Calculated properties

1. BaVTeO<sub>6</sub> (space group P-31c, trigonal): Boltzmann equation in r²SCAN (remark: without scattering by spins) max-to-min anisotropy ratio of the phonon thermal conductivity at 300 K from r²SCAN BTE calculations 1.73, lowest directional κ<sub>L</sub> at 300 K (r2SCAN) 2.61 W m⁻¹ K⁻¹, BTE-calculated mean phonon thermal conductivity κ<sub>ph</sub> at 300 K using the r²SCAN functional 3.87 W m⁻¹ K⁻¹
2. Mg<sub>2</sub>SnGeN<sub>4</sub> (space group I-42m, tetragonal): Boltzmann equation in r²SCAN max-to-min anisotropy ratio of the phonon thermal conductivity at 300 K from r²SCAN BTE calculations 1.33, r2SCAN BTE phonon thermal conductivity κ<sub>ph</sub> in the direction of poorest heat conduction at 300 K 45.83 W m⁻¹ K⁻¹, average frequency-normalised phonon broadening at 300 K at the r2SCAN level 0.4 %, BTE-calculated mean phonon thermal conductivity κ<sub>ph</sub> at 300 K using the r²SCAN functional 55.97 W m⁻¹ K⁻¹
3. manganese(III) arsenate (MnAsO<sub>4</sub>) (space group P2<sub>1</sub>/c, monoclinic): Boltzmann equation in r²SCAN (remark: without scattering by spins) max-to-min anisotropy ratio of the phonon thermal conductivity at 300 K from r²SCAN BTE calculations 2.01, lowest directional κ<sub>L</sub> at 300 K (r2SCAN) 2.46 W m⁻¹ K⁻¹, BTE-calculated mean phonon thermal conductivity κ<sub>ph</sub> at 300 K using the r²SCAN functional 3.80 W m⁻¹ K⁻¹
4. MgBePb2As4 (space group I-4): Boltzmann equation in r²SCAN+rVV10 (remark: without scattering by electrons) max-to-min anisotropy ratio of the phonon thermal conductivity at 300 K from r²SCAN BTE calculations 1.12, r2SCAN BTE phonon thermal conductivity κ<sub>ph</sub> in the direction of poorest heat conduction at 300 K 7.57 W m⁻¹ K⁻¹, mean phonon thermal conductivity κ<sub>ph</sub> at 300 K calculated using r2SCAN with van der Waals corrections 8.2 W m⁻¹ K⁻¹
5. AgCuAl2Te4 (space group I-4): Boltzmann equation in r²SCAN+rVV10 max-to-min anisotropy ratio of the phonon thermal conductivity at 300 K from r²SCAN BTE calculations 1.23, r2SCAN BTE phonon thermal conductivity κ<sub>ph</sub> in the direction of poorest heat conduction at 300 K 3.40 W m⁻¹ K⁻¹, average frequency-normalised phonon broadening at 300 K from r2SCAN including dispersion interactions 1.6 %, BTE-calculated mean phonon thermal conductivity κ<sub>ph</sub> at 300 K using the r²SCAN functional 3.92 W m⁻¹ K⁻¹
6. InAl2N3 (space group Cmc21): Boltzmann equation in r²SCAN+rVV10 max-to-min anisotropy ratio of the phonon thermal conductivity at 300 K from r²SCAN BTE calculations 1.08, r2SCAN BTE phonon thermal conductivity κ<sub>ph</sub> in the direction of poorest heat conduction at 300 K 62.83 W m⁻¹ K⁻¹, average frequency-normalised phonon broadening at 300 K from r2SCAN including dispersion interactions 0.4 %, BTE-calculated mean phonon thermal conductivity κ<sub>ph</sub> at 300 K using the r²SCAN functional 65.65 W m⁻¹ K⁻¹
7. Mg<sub>6</sub>Se<sub>5</sub>S (space group C2/m, monoclinic): Boltzmann equation in r²SCAN max-to-min anisotropy ratio of the phonon thermal conductivity at 300 K from r²SCAN BTE calculations 1.31, r2SCAN BTE phonon thermal conductivity κ<sub>ph</sub> in the direction of poorest heat conduction at 300 K 4.15 W m⁻¹ K⁻¹, mean fractional phonon linewidth at T = 300 K from r²SCAN Boltzmann transport calculations 3.20 %, BTE-calculated mean phonon thermal conductivity κ<sub>ph</sub> at 300 K using the r²SCAN functional 4.78 W m⁻¹ K⁻¹
8. zinc manganese oxide (ZnMn<sub>2</sub>O<sub>4</sub>) (space group I4<sub>1</sub>/amd, tetragonal): Boltzmann equation in r²SCAN (remark: without scattering by spins) max-to-min anisotropy ratio of the phonon thermal conductivity at 300 K from r²SCAN BTE calculations 1.64, r2SCAN BTE phonon thermal conductivity κ<sub>ph</sub> in the direction of poorest heat conduction at 300 K 12.27 W m⁻¹ K⁻¹, isotropic average of the lattice thermal conductivity at 300 K at the r2SCAN level 17.48 W m⁻¹ K⁻¹